Computed values

formula  space group  system  theory  remark  relaxed work of separation (both faces together) [J/m²]
hexagonal cobalt metal  P6_3/mmc  (0001) cleavage through a layer of substitutional Li on Co sites, lithium sheet concentration 4.78/nm², equivalent to 1 in every 4 primitive planar cells, neutral supercell, split at an interlayer distance of 1.98 Å  r2SCAN on rescaled PBEsol geometries  not checked against measurements  3.70
cubic aluminium  Fm-3m  (111) cleavage through a layer of substitutional Zr on Al sites, zirconium sheet concentration 3.63/nm², equivalent to 1 in every 4 primitive planar cells, neutral supercell, split at an interlayer distance of 2.30 Å  r2SCAN+rVV10 on r2SCAN geometries  not checked against measurements  2.33